Compound; Space group; Case; Functional; Remark; Result
EuCl₂; Pnma; neutral Li interstitial defect, 24 atoms/cell; DFT-PBEsol; -; "net μ_spin per cell 57 μ_B; largest local spin magnetic moment μ_spin 6.951 μ_B"
In2Ga5P2As5; Imm2; neutral P-on-In antisite (next to 4 As), 28-atom cell; DFT-HSE06; -; "theoretical max. energy gap near EF 0.696 eV; theoretical occupied-unoccupied gap 0.696 eV"
Al₆Cu₂CoRu; P3m1; neutral Al vacancy (site 4 of 6), 40 atoms/cell; AM05; -; N(E) within ~0.4 eV of EF 0.411 states/eV per atom
(001)-oriented AlGaHf surface; P4/nmm; film thickness 20.9 Å; DFT (LDA); -; E_vac − EF 4.43 eV
(101̄0)-oriented Sn₂GaLa₆ surface; P6̄2m; film thickness 14.1 Å; DFT-r2SCAN; -; N(E) within ~0.2 eV of EF 1.234 states/eV per atom
Ti₅Ge₂Si; Fmmm; As-on-Si substitution, 1 in every 4 substituted; DFT-HSE06; -; substitutional energy -0.95 eV
(001)-oriented GaAuBa surface; P2₁3; film thickness 13.8 Å; DFT-HSE06; -; N(E) within ~0.2 eV of EF 0.326 states/eV per atom
Ta₂ZnN₄; Fd3̄m; -; MACE-MPA-0 (machine-learned potential); -; ΔHf -0.84 eV per atom
Hf₅N₂; P1̄; Bi-on-Hf substitution (site 3 of 3), 1 in every 20 substituted; DFT-r2SCAN; -; N(E) within ~0.4 eV of EF 0.512 states/eV per atom
(112̄0)-oriented InSc₄GeC₂ surface; P6̄m2; film thickness 8.2 Å; DFT-r2SCAN; -; E_vac − EF 2.86 eV
(010)-oriented ZrSrO₃ surface; C2/c; film thickness 10.0 Å; DFT-HSE06; -; theoretical Eg (direct) 4.158 eV
(112̄0)-oriented AuAgNa₂Te₂ surface; P6̄m2; film thickness 9.3 Å; DFT-HSE06; -; theoretical Eg (direct) 2.833 eV
ZnMgCaBa; F4̄3m; neutral Mg vacancy, 32 atoms/cell; PBEsol+D3(BJ); -; N(E) within ~0.4 eV of EF 0.895 states/eV per atom
HfV2Ga4; I4/mmm; neutral Ga vacancy, 28-atom cell, from the pure elements; DFT-HSE06; doubtful: it includes the strain energy of another functional's geometry; E_f 2.47 eV
InRbCs₂I₄; P2/m; Hg-on-In substitution, 1 in every 4 substituted; r²SCAN+D4; -; "net μ_spin per cell 1 μ_B; largest local spin magnetic moment μ_spin 0.449 μ_B"
BaH₅O₃Cl; P4/nmm; Lu-on-Ba substitution, 1 in every 4 substituted; HSE06+D3(BJ); doubtful: it includes the strain energy of another functional's geometry; substitutional energy 3.69 eV
(001)-oriented Ti₃Sc surface; Cmcm; film thickness 4.7 Å; DFT-PBEsol; -; E_vac − EF 3.85 eV
Ni₄PtSc₅; P4/mmm; -; MACE-MPA-0 (machine-learned potential); -; ΔHf -0.65 eV per atom
Zn₄HgCdMg₂Te₈; Amm2; -; MACE-MPA-0 (machine-learned potential); -; bulk modulus 39 GPa
Ba3Pd2Zn4; C2/m; (110) surface, 8.3 Å film; DFT-r2SCAN; -; N(E) within ~0.2 eV of EF 0.606 states/eV per atom
Ti2Mn2Co2SnGe; P-4m2; -; DFT-HSE06; -; "crystal density 8.418 g/cm³; average nearest-neighbor distance 2.529 Å; mean separation ⟨d⟩ between germanium and its 8 closest neighbors 2.513 Å; mean separation ⟨d⟩ between tin and its 8 closest neighbors 2.579 Å"
Ga₄PAsSb₂; Amm2; neutral Ga interstitial, 32-atom cell, μi = μi(pure element); optPBE-vdW; doubtful: it includes the strain energy of another functional's geometry; E_f 1.99 eV
SnFe₅; C2/m; -; PBEsol+DMFT; -; theoretical band gap 0.00 eV
InCaCl₃; Cmcm; neutral Cl vacancy (site 2 of 2), 30 atoms/cell; r²SCAN+rVV10; -; "net μ_spin per cell 1 μ_B; largest local spin magnetic moment μ_spin 0.143 μ_B"
(110)-oriented Ga₂IrZr surface; Cmcm; film thickness 7.7 Å; DFT-r2SCAN; -; theoretical band gap 0.00 eV
ordered Hf₀.₅Ti₀.₅F₃; Fm3̄m; -; DFT-PBEsol; -; "N(E) within ~0.4 eV of EF 0.443 states/eV per atom; spin polarization around the Fermi energy 98.24 %; largest local spin magnetic moment μ_spin 1.328 μ_B"
Sc₆GeTe₅; C2/m; -; SOGGA; -; N(E) within ~0.4 eV of EF 0.568 states/eV per atom
(0001)-oriented Sr₇Ba₂ surface; P3̄m1; film thickness 12.3 Å; WC; doubtful; N(E) within ~0.2 eV of EF 0.771 states/eV per atom
SnMnS₃; P2₁/m; -; r²SCAN+rVV10; doubtful: it includes the strain energy of another functional's geometry; ΔHf -0.65 eV per atom
Ge3BiGaTe6; Cm; neutral Te vacancy (site 2 of 6), 33-atom cell; rVV10; -; N(E) within ~0.4 eV of EF 0.382 states/eV per atom
ScPoBr; Pmmn; -; BEEF-vdW; -; average volume per atom 34.5 Å³/atom
PtSnSe₄; -; Al-on-Sn substitution in a sheet, 16.7% Al-doped; DFT-PBEsol; doubtful; E_vac − EF 5.67 eV